Calculated properties

TcHICl6 in P1, triclinic | r²SCAN+rVV10 | mean Bader basin volume (Tc): 12.5 Å³ | mean Bader basin volume (H): 2.6 Å³ | mean Bader basin volume (I): 44.6 Å³ | mean Bader basin volume (Cl): 28.3 Å³
AgCuPd in I4mm, tetragonal | r2SCAN | energy of formation: -0.05 eV/atom
Sn2Rh2TiHfLi2 in P-4m2, tetragonal | r2SCAN | electron density of states mass: 2.0 m_e | effective density of conduction states at 300 K: 6.9e+19 per cm³ | distance to the next conduction band: 0.00 eV | hole mass: 0.95 m_e | hole density of states mass: 5.7 m_e | effective density of valence states at 300 K: 3.4e+20 per cm³
Rb3CdNp2O9 in P-3m1 | HSE06 | computed least direct gap: 2.60 eV
Mn2PuCeAs2O2 in P4mm, tetragonal | HSE06 | computed band gap: 1.40 eV
YNiSi in P-6m2 | r2SCAN | resistivity times mean free path along worst axis: 14.3 ×10⁻¹⁶ Ω m²
ScBiS2 in P1, triclinic | r²SCAN+rVV10 | gap slope with pressure: -129 meV/GPa | computed gap slope with log volume: 5.86 eV | computed least direct gap slope with log volume: 1.90 eV | hydrostatic bulk modulus: 45.6 GPa
Zn2NiY in Cmcm, orthorhombic | r2SCAN | volume: 17.4 Å³/atom
CuPd2W in P4/mmm, tetragonal | r2SCAN | resistivity times mean free path along worst axis: 11.1 ×10⁻¹⁶ Ω m²
BaAuSe2O6 in C2/c, monoclinic | r2SCAN | net moment: 0.00 μB/atom
LaRh3GeB in Cmcm | r2SCAN | colour CIELAB (L*): 75 | colour CIELAB (a*): 2 | colour CIELAB (b*): 0.00 | colour CIELAB (C*): 2
AlK6P3 in P21/m, monoclinic | HSE06 | computed band gap: 1.31 eV
Y2Pd3Si2 in C2/m | r2SCAN | interband ε2 (3 eV): 12 | interband ε2 (5 eV): 6.8
GaAlTe3 in Cc | HSE06 | computed band gap: 1.40 eV
Sn3Co2 in P63/mmc, hexagonal | r2SCAN | sizes of spin moments (with spin-orbit coupling, Co): 1.10 μB
RbAlF4 in P4/mmm | r2SCAN | electron density of states mass: 0.51 m_e | effective density of conduction states at 300 K: 9.1e+18 per cm³ | distance to the next conduction band: 1.66 eV | hole mass: 5.1 m_e | hole density of states mass: 11 m_e | effective density of valence states at 300 K: 9.5e+20 per cm³
Pt4Sr2As3 in I-4m2, tetragonal | r2SCAN | bulk modulus: 111 GPa
Sn4CoY2 in Amm2, orthorhombic | r2SCAN | elastic constant (C11): 140 GPa | elastic constant (C12): 44.7 GPa | elastic constant (C13): 49.1 GPa | elastic constant (C22): 128 GPa | elastic constant (C23): 51.1 GPa | elastic constant (C33): 90.9 GPa
PbMgAcI in R-3m, rhombohedral | r²SCAN+rVV10 shifted to the HSE06 gap | refractive index at long wavelengths: 3.25 | electronic permittivity: 10.5 | refractive index at 589 nm: 4.32 | birefringence at long wavelengths: 0.166 | birefringence at 589 nm: 0.649 | onset of direct absorption at 1 per μm: 1.31 eV
Rh2V5Ta in P-4m2, tetragonal | r2SCAN | nearest neighbours (V–V): 2.39 Å | nearest neighbours (Ta–V): 2.43 Å | nearest neighbours (V–Rh): 2.68 Å
Ca3As2 in R-3c, rhombohedral | r²SCAN+rVV10 shifted to the HSE06 gap | refractive index at 589 nm (across c): 3.15 | refractive index at 589 nm (along c): 3.44
CoZr3 in Pnma, orthorhombic | r2SCAN | net moment: 0.00 μB/atom
Fe3Al3Si2 in P-1 | r2SCAN | electrons per atom (filled shells, Fe 3d): 7.1 | band centre from the Fermi level (filled shells, Fe 3d): -2.06 eV | electrons per atom (filled shells, Al 3p): 2.2 | band centre from the Fermi level (filled shells, Al 3p): -4.37 eV | electrons per atom (filled shells, Si 3p): 2.8 | band centre from the Fermi level (filled shells, Si 3p): -4.74 eV
1M-K3CoC6N6 | r2SCAN | nearest neighbours (C–N): 1.16 Å | nearest neighbours (Co–C): 1.87 Å | nearest neighbours (K–N): 2.78 Å
P2TeS6 in R3 | r²SCAN+rVV10 | electron mass (in the ab plane): 2.0 m_e | electron mass (along c): 3.5 m_e
MnSeO4 in Pmn21, orthorhombic | r²SCAN+U | elastic constant (C11): 124 GPa | elastic constant (C12): 49.8 GPa | elastic constant (C13): 52.1 GPa | elastic constant (C22): 101 GPa | elastic constant (C23): 40.1 GPa | elastic constant (C33): 113 GPa
Rb2NaZn2H5C4O14 in P21/c, monoclinic | r²SCAN+rVV10 | electron mass (at 5° from the normal to the bc plane): 0.60 m_e | electron mass (at 5° from c): 0.68 m_e | electron mass (along b): 0.73 m_e
ordered LaSn0.5Si0.5 in P21/m, monoclinic | r2SCAN | volume: 29.1 Å³/atom
GaCu2OsSc4 in R-3m, rhombohedral | r2SCAN | states at Fermi level with spin-orbit coupling: 0.57 per eV per atom
PrAs in P4/mmm, tetragonal | r²SCAN+rVV10 | mean Bader basin volume (Pr): 21.1 Å³ | mean Bader basin volume (As): 28.3 Å³
Ti4SrO8 in C2/m, monoclinic | r²SCAN+U | hole mass (along b): 1.7 m_e | hole mass (at 3° from c): 5.9 m_e
CuPd6Cr in P4/mmm, tetragonal | r2SCAN | shear modulus: 56.2 GPa | Young's modulus: 152 GPa | Poisson ratio: 0.35 | density: 10.8 g/cm³ | hydrostatic bulk modulus: 173 GPa | universal anisotropy index: 0.94